Calculated properties

crystal  space group  method  remark  formation energy [eV per atom]  measured
Cu3Al  P63/mmc  HSE06  doubtful: it includes the strain energy of another functional's geometry  -0.18  Cu3Al (phase not stated): formation enthalpy = -16.8 kcal/mol (298 K)
AgCuCdGeSe4  I-4  PET-OMAD-S+D3(BJ) (machine-learned potential)  -  -0.21  -
Ta2MoSi2  P4/mbm  r2SCAN+SOC  -  -0.52  -
BaSrCo3O5  Amm2  r²SCAN  doubtful: it relaxed to a cell whose proportions differ from the given one's by over 8%  -1.76  -
Ti4GaPb  P-6m2  GGA-PBEsol  -  -0.24  -
Hf3CP2  Immm  r²SCAN  -  -1.21  -
CsGaTe2  C2/c  WC  doubtful: it includes the strain energy of another functional's geometry  -0.69  -
Hf2TiV3In2C2  Fmmm  SevenNet-0 (machine-learned potential)  -  -0.40  -
TiAu3  I4/mmm  GGA-PBEsol  -  -0.33  -
TaWRu  Amm2  SG4  doubtful: it includes the strain energy of another functional's geometry  -0.04  -
Lu2PbBr2  R-3m  r2SCAN+D3(BJ)  -  -1.43  -
Sc2HfN3  I4/mmm  SevenNet-l3i5 (machine-learned potential)  -  -1.96  -
CaNi2PdZn2  P-3m1  LDA  doubtful: it includes the strain energy of another functional's geometry  -0.27  -
La2ZnSi  Amm2  PET-OMAD-S (machine-learned potential)  -  -0.55  -
SnGe  P4/nmm  GGA-PBEsol  -  0.13  -
Sn7Ge6PbSi2  Pm  r2SCAN+rVV10  -  0.12  -
Ba2AuCu2  R-3m  HSE06  -  -0.19  -
Pt2CuZn  Fm-3m  BEEF-vdW  -  -0.37  -
antiperovskite Ca3AuN  -  LDA  -  -0.92  -
SnO2  Pnma  RPA@r2SCAN  -  -1.76  SnO2 (tetragonal, P42/mnm): formation enthalpy = -577.6 kJ/mol (298.15 K)
BaLaZr2O6  P4/mmm  HSE06  -  -3.28  -
Bi3O4Br  P4/mmm  BEEF-vdW  -  -1.30  -
Mo3Cu2  I4/mmm  GGA-PBEsol  -  0.24  -
Na2PbSnCl6  R3  HSE06  -  -1.44  -
VAuGa2  P4/mmm  r²SCAN  -  -0.12  -
Pt2IrSi3  P4/mmm  r2SCAN-L  -  -0.06  -
Cs2Pb2I5Br  Amm2  GGA-PBEsol  -  -1.23  -
Nb2MnVPt4  Cmmm  r²SCAN  -  -0.65  -
BaZnGa  Imm2  r2SCAN+D3(BJ)+SOC  -  -0.37  -
Ca3Hf2ZrN6  C2/m  r2SCAN+SOC  doubtful: it includes the strain energy of another functional's geometry  -1.80  -
SrIrCuZn  R3m  r2SCAN+D3(BJ)-ATM  -  -0.23  -
half-Heusler NbIrGe  -  LDA  -  -0.58  -